Computed values

HSE06 gives C on O's site with added H near the interface of amorphous HfO2 on amorphous InGa3Zn2O8 (6.8 Å into the amorphous InGa3Zn2O8 from interface 2) (remark: one site in one model; its depth differs with its charge) a total spin magnetic moment (q = +5) of 0.00 μ_B. HSE06 gives vacant O site near the boundary between Al$_2$SiO$_5$ and GaN(0001) (3.3 Å deep in amorphous Al$_2$SiO$_5$, from the Ga-face GaN(0001) interface (no. 1), at a site with bonds to 2 Al and 1 Si) (remark: one site in one model) a total spin magnetic moment (q = +1) of 1 μ_B, a smallest Si-Al spacing across the vacancy for defect charge +1 of 2.82 Å and a largest atomic Hirshfeld spin population, on Si, charge state +1 of 0.41 μ_B. HSE06 gives interstitial C near the interface of nitrided SiO2 on the polar faces of 4H-SiC (1.8 Å into the amorphous SiO2 from interface 1, the Si face, (0001), of 4H-SiC against nitrided SiO2, bonded to 1 C + 1 H at charge +2, bonded to 1 C + 2 Si at charge -2) (remark: one site in one model; the defect moves or rebonds away from this site) a total spin magnetic moment (q = +1) of 1 μ_B, a nearest-neighbor distance of the C atom, to H, charge state +1 of 1.088 Å, a Q(C) from IAO analysis, charge state +1 of -0.41 e and a largest atomic Hirshfeld spin population, on C, charge state +1 of 0.65 μ_B. HSE06 gives an O vacancy with added H and F near the interface of orthorhombic Hf0.5Zr0.5O2(100) on amorphous SiO2 (within orthorhombic-phase Hf$_{0.5}$Zr$_{0.5}$O$_2$ at a distance of 0.3 Å from interface 1) (remark: one site in one model) a total spin magnetic moment (q = -1) of 1 μ_B and a largest atomic Hirshfeld spin population, on Zr, charge state -1 of 0.56 μ_B. HSE06 predicts that oxygen-vacancy–nitrogen complex near the amorphous SiO$_2$/amorphous InGaZnO$_4$ interface (model no. 2) (within non-crystalline SiO$_2$, 0.5 Å from interface no. 2) (remark: one site in one model; the passivant doesn't stay bonded at the defect) has a total spin magnetic moment (q = +5) of 0.00 μ_B, a nearest-neighbor distance of the N atom, to O, charge state +5 of 1.093 Å and a Q(N) from IAO analysis, charge state +5 of 0.43 e. HSE06+D3(BJ) gives the hydrogen interstitial (H_i) in the vicinity of the monolayer WSe$_2$/a-Al$_2$O$_3$ interface (0.4 Å into monolayer WSe$_2$ from interface 2, bonded to 1 O in charge state +1 and to 2 Al in charge state -1) (remark: one site in one model) a total spin magnetic moment (q = 0) of 1 μ_B, a nearest-neighbor distance of the H atom, to Se, charge state 0 of 1.549 Å, a Q(H) from IAO analysis, charge state 0 of -0.01 e and a largest atomic Hirshfeld spin population, on W, charge state 0 of 0.60 μ_B. HSE06 gives O-vacancy defect near the interface of an amorphous Y$_2$O$_3$ film on amorphous SiO$_2$ (at a depth of 1.3 Å in amorphous Y$_2$O$_3$ from interface 1, 4-fold coordinated by Y) (remark: one site in one model) a total spin magnetic moment (q = +1) of 1 μ_B, a closest Y–Y distance across the vacancy at charge +1 of 3.54 Å and a largest atomic Hirshfeld spin population, on Y, charge state +1 of 0.22 μ_B. HSE06 predicts that an O vacancy with added 2 H near the interface of amorphous Al2O3 on ZnO(11-20) (0.5 Å into the ZnO from interface 1) (remark: one site in one model; the passivant doesn't stay bonded at the defect) has a total spin magnetic moment (q = +4) of 0.00 μ_B. HSE06 gives a vacancy on the Si site near the interface of SiO$_2$ and relaxed Si$_{0.25}$Ge$_{0.75}$ (001) (8.0 Å deep in Si$_{0.25}$Ge$_{0.75}$ from interface 1, site coordinated by 3 Ge and 1 Si) (remark: one site in one model) a total spin magnetic moment (q = 0) of 0.00 μ_B and a closest Ge–Ge distance across the vacancy at charge 0 of 3.04 Å. HSE06 gives a regular As–As bond with an extra O near the interface of As-terminated GaAs(001) capped by Al$_2$O$_3$ (1.0 Å into the GaAs from its upper (001) interface with Al$_2$O$_3$, arsenic-terminated (interface 1)) (remark: one site in one model; the defect moves or rebonds away from this site) a total spin magnetic moment (q = +1) of 1 μ_B, a nearest-neighbor distance of the O atom, to Al, charge state +1 of 1.745 Å, a Q(O) from IAO analysis, charge state +1 of -0.81 e and a largest atomic Hirshfeld spin population, on As, charge state +1 of 0.65 μ_B. HSE06 gives O interstitial near the SiO$_2$/Si$_3$N$_4$ interface (d = 0.5 Å from interface 2 into a-SiO$_2$, bonding: 2 Si (q = +2), 2 Si (q = -2)) (remark: one site in one model; its depth differs with its charge) a total spin magnetic moment (q = -2) of 0.00 μ_B, a nearest-neighbor distance of the O atom, to Si, charge state -2 of 1.597 Å and a Q(O) from IAO analysis, charge state -2 of -0.93 e. HSE06 gives O interstitial near the amorphous ZrO$_2$/amorphous Al$_2$O$_3$ interface (1.2 Å inside amorphous Al$_2$O$_3$ from interface 2, 1×Al + 1×O + 1×Zr bonding in charge state 0, 2×Al + 1×Zr in charge state -2) (remark: one site in one model) a total spin magnetic moment (q = 0) of 0.00 μ_B, a nearest-neighbour distance of the O atom (O–O), q = 0 of 1.432 Å and a Q(O) from IAO analysis, charge state 0 of -0.42 e. HSE06 predicts that Ga replacing Si near the interface of Si$_3$N$_4$ on the polar GaN surfaces (depth 5.6 Å in a-Si$_3$N$_4$ from interface 1 with the Ga face (0001) of GaN, site with 4 N neighbours) (remark: one site in one model) has a total spin magnetic moment (q = 0) of 1 μ_B, a nearest-neighbor distance of the Ga atom, to N, charge state 0 of 1.802 Å, a Q(Ga) from IAO analysis, charge state 0 of 0.94 e and a largest atomic Hirshfeld spin population, on N, charge state 0 of 0.66 μ_B. HSE06 predicts that an interfacial O vacancy in the SiO$_2$/Si(001) model 3 (at a depth of 0.4 Å in amorphous SiO$_2$ from interface 1, 2-fold coordinated by Si) (remark: one site in one model) has a total spin magnetic moment (q = +2) of 0.00 μ_B and a closest Si–Si distance across the vacancy at charge +2 of 4.20 Å. HSE06 gives interstitial O near the SiO$_2$/GaN interfaces on both polar faces (6.2 Å into the amorphous SiO2 from interface 1, the Ga face, (0001), of GaN against SiO2, bonded to 1 O + 1 Si at charge +1, bonded to 1 Ga + 1 Si at charge -2) (remark: one site in one model; its depth differs with its charge) a total spin magnetic moment (q = -2) of 0.00 μ_B, a nearest-neighbor distance of the O atom, to Si, charge state -2 of 1.677 Å and a Q(O) from IAO analysis, charge state -2 of -0.86 e. HSE06 gives O-vacancy defect near the interface of an amorphous ZrO$_2$ film on amorphous SiO$_2$ (site with 1 Si and 2 Zr neighbors in amorphous ZrO$_2$, 0.6 Å away from interface 2) (remark: one site in one model) a total spin magnetic moment (q = -2) of 0.00 μ_B and a smallest Si-Zr spacing across the vacancy for defect charge -2 of 2.86 Å.